We ran DFT (LDA) on a 2D slab of monoclinic NbCo$_2$Te$_3$ [P2$_1$/m, #11] (2 layers) and found that its D(E) averaged from about 0.2 eV below to about 0.2 eV above E$_F$ is 0.869 states/eV per atom and its largest single-site spin moment (m$_{max}$) is 1.226 Bohr magnetons.

When the (0001) surface of Pt3Sn [P63/mmc] (9.2 Å film) is calculated with DFT-PBEsol, the D(E) averaged from about 0.2 eV below to about 0.2 eV above E$_F$ is 0.730 states/eV per atom.

We ran DFT-PBEsol on the (010) facet of monoclinic Hf$_2$NbVN$_4$ [Cm, #8] (7.8 Å film) and found that its D(E) averaged from about 0.2 eV below to about 0.2 eV above E$_F$ is 0.473 states/eV per atom.

When the (010) facet of monoclinic Ag$_3$Zn$_2$F$_8$ [C2/m, #12] (9.6 Å film) is calculated with WC, the D(E) averaged from about 0.2 eV below to about 0.2 eV above E$_F$ is 0.365 states/eV per atom.

We ran HSEsol on monoclinic NbPtS$_2$Se$_2$ [Pm, #6] and found that its D(E) averaged from about 0.2 eV below to about 0.2 eV above E$_F$ is 0.373 states/eV per atom.

We ran DFT-r2SCAN on the (001) facet of orthorhombic BaNiGa$_2$ [Cmcm, #63] (14.1 Å film) and found that its D(E) averaged from about 0.2 eV below to about 0.2 eV above E$_F$ is 0.619 states/eV per atom.

When the (010) surface of Mg4La2PtCu [Amm2] (8.7 Å film) is calculated with DFT-HSE06 (remark: doubtful), the D(E) averaged from about 0.2 eV below to about 0.2 eV above E$_F$ is 0.538 states/eV per atom.

We ran DFT (LDA) on the (100) surface of BaMgAuGa2 [Imm2] (11.1 Å film) and found that its D(E) averaged from about 0.2 eV below to about 0.2 eV above E$_F$ is 0.678 states/eV per atom.

We ran HSEsol on the (100) facet of tetragonal Ti$_2$In$_5$ [P4/mbm, #127] (5.0 Å film) and found that its D(E) averaged from about 0.2 eV below to about 0.2 eV above E$_F$ is 0.960 states/eV per atom.

When a (10$\bar{1}$0)-cut slab of Cu$_5$Al (about 8 Å thick ({11-20} on the underlying hexagonal axes), with Co for the outermost Cu) is calculated with DFT-HSE06, the D(E) averaged from about 0.2 eV below to about 0.2 eV above E$_F$ is 0.256 states/eV per atom, the spin polarization near the Fermi level is 5.64 % and the largest single-site spin moment (m$_{max}$) is 1.974 Bohr magnetons.

We ran r2SCAN+SOC on the (100) facet of tetragonal LaAg$_2$Sn$_2$ [I4/mmm, #139] (4.5 Å film) (remark: doubtful) and found that its D(E) averaged from about 0.2 eV below to about 0.2 eV above E$_F$ is 0.335 states/eV per atom.

When the (11$\bar{2}$0) facet of trigonal Sn$_2$Ge$_3$C [P3m1, #156] (5.9 Å film) is calculated with DFT-r2SCAN, the D(E) averaged from about 0.2 eV below to about 0.2 eV above E$_F$ is 0.442 states/eV per atom.

We ran DFT-r2SCAN on the (311) facet of L12 TiPd$_3$ [Pm$\bar{3}$m, #221] (7.0 Å film) and found that its D(E) averaged from about 0.2 eV below to about 0.2 eV above E$_F$ is 0.573 states/eV per atom.

We ran r2SCAN+D3(BJ) on the (100) facet of tetragonal Ti$_2$ZnSn [I4/mmm, #139] (4.0 Å film) and found that its D(E) averaged from about 0.2 eV below to about 0.2 eV above E$_F$ is 1.768 states/eV per atom.

We ran r2SCAN+rVV10+SOC on rhombohedral CuGePS [R3m, #160] and found that its D(E) averaged from about 0.2 eV below to about 0.2 eV above E$_F$ is 0.041 states/eV per atom.

We ran r2SCAN+SOC on the (11-20) surface of Ta2Nb2CN3 [P-3m1] (7.7 Å film) and found that its D(E) averaged from about 0.2 eV below to about 0.2 eV above E$_F$ is 0.446 states/eV per atom.

We ran HISS on the (110) facet of tetragonal Hf$_2$Ru [P4/mmm, #123] (6.8 Å film) and found that its D(E) averaged from about 0.2 eV below to about 0.2 eV above E$_F$ is 0.601 states/eV per atom.

We ran DFT-HSE06 on the (001) facet of monoclinic Sc$_2$Zr$_3$Ni$_2$ [C2/m, #12] (15.0 Å film) and found that its D(E) averaged from about 0.2 eV below to about 0.2 eV above E$_F$ is 0.610 states/eV per atom.

We ran DFT-HSE06 on the (110) surface of WCr4 [I4/m] (4.6 Å film) and found that its D(E) averaged from about 0.2 eV below to about 0.2 eV above E$_F$ is 0.744 states/eV per atom.

When hexagonal CeHg$_3$ [P6$_3$/mmc, #194] is calculated with DFT-r2SCAN, the D(E) averaged from about 0.2 eV below to about 0.2 eV above E$_F$ is 1.161 states/eV per atom, the spin polarization near the Fermi level is 34.92 % and the largest single-site spin moment (m$_{max}$) is 1.027 Bohr magnetons.

We ran SOGGA on a (001)-cut slab of TiNiCu$_2$ (about 10 Å thick ({001} on the underlying tetragonal axes)) and found that its D(E) averaged from about 0.2 eV below to about 0.2 eV above E$_F$ is 0.702 states/eV per atom.

When the (11$\bar{2}$0) facet of trigonal Co$_2$NiCu [P3m1, #156] (4.9 Å film) is calculated with DFT-r2SCAN, the D(E) averaged from about 0.2 eV below to about 0.2 eV above E$_F$ is 0.745 states/eV per atom, the spin polarization near the Fermi level is -59.03 % and the largest single-site spin moment (m$_{max}$) is 2.108 Bohr magnetons.

When the (110) surface of ScIrGa2 [Cmcm] (11.5 Å film) is calculated with rMS-RPBEl, the D(E) averaged from about 0.2 eV below to about 0.2 eV above E$_F$ is 0.486 states/eV per atom.

When rhombohedral NiCuAl$_2$ [R3m, #160] is calculated with SOGGA, the D(E) averaged from about 0.2 eV below to about 0.2 eV above E$_F$ is 0.456 states/eV per atom and the mean Fermi velocity ⟨v$_F$⟩ is 5.189 10⁵ m/s.